crystal & symmetry & case & method & remark & result \\
\hline
tetragonal CuAl3P2Se2 & P-4m2, tetragonal & S atom occupying a P lattice site (S_P), 1/8 substitution & DFT (PBEsol) & doubtful & net spin moment of the cell 0.373 μB; largest spin moment on one atom 0.013 μB \\
cubic intermetallic Ta2VFe & Fm-3m, cubic & (110) facet, thickness t = 4.3 Å & DFT (PBEsol) & - & surface energy 2.7 J/m2 \\
Si11C & P3m1 & - & DFT (r2SCAN) & - & density of states within about 0.4 eV of the Fermi level 0.058 states/eV per atom \\
trigonal cobalt aluminum germanide (Co2AlGe2) & P-3m1, trigonal & (0001) facet, thickness t = 4.7 Å & DFT (PBEsol) & - & density of states within about 0.2 eV of the Fermi level 0.593 states/eV per atom \\
tetragonal intermetallic V4CrMn3 & P4/mmm, tetragonal & - & hybrid DFT (HSE06) & doubtful: it includes the strain energy of another functional's geometry & formation energy 0.4 eV/atom \\
YPtP & P-6m2 & (11-20) surface, 6.1 Å film & DFT (r2SCAN) & - & calculated band gap 0.0 eV \\
tetragonal intermetallic TaW4Mo5 & P4/mmm, tetragonal & - & mBEEF & - & calculated band gap 0.0 eV \\
triclinic cesium lead selenide (CsPbSe3) & P-1, triclinic & - & MGGAC & doubtful & electron effective mass 0.54 m_e \\
tetragonal platinum(II) sulfide & - & B atom occupying a Pt lattice site (B_Pt), 1/16 substitution & mBEEF & - & net spin moment of the cell 1 μB; largest spin moment on one atom 0.315 μB \\
trigonal thallium zirconium fluoride (Tl2ZrF6) & P-3m1, trigonal & (10-10) facet, thickness t = 15.8 Å & vdW-DF3-opt2 & - & ionization potential 7.6 eV \\
tetragonal La2Zn2AsSbO2 & P4mm, tetragonal & Ga atom occupying a Zn lattice site (Ga_Zn), doped with 12.5% gallium & DFT (r2SCAN) & - & lattice constant a 4.191 Å; lattice constant c 9.265 Å; mean distance from the doped site to its 8 nearest neighbours 2.834 Å; change in volume per atom 0.525 % \\
hexagonal titanium iron phosphide (TiFeP) & P-62m, hexagonal & (10-10) facet, thickness t = 5.1 Å & hybrid DFT (HSE06) & doubtful & work function 3.6 eV \\
orthorhombic vanadium titanium molybdenum sulfide (V2TiMoS8) & Pmm2, orthorhombic & Cd atom occupying a vanadium lattice site (Cd_V) (site 2 of 2), 1/4 substitution & rVV10 & - & substitution energy 4.8 eV \\
HfZrS2Te2 & - & neutral S vacancy (V_S) in a sheet, 36-atom cell, μi = μi(pure element) & PET-OMat-S (machine-learned potential) & - & formation energy 2.5 eV \\
hexagonal La3AgSiSe7 & P63, hexagonal & - & DFT (PBEsol) & - & calculated widest gap near the Fermi level 1.486 eV; calculated gap between filled and empty levels 1.486 eV \\
tetragonal dysprosium nickel silicide (DyNi2Si2) & I4/mmm, tetragonal & (100) facet, thickness t = 5.9 Å & DFT (PBEsol) & - & mean distance to the nearest neighbour 2.370 Å; distance between the film's outermost nuclei 4.126 Å; shortest distance between two atoms 2.186 Å \\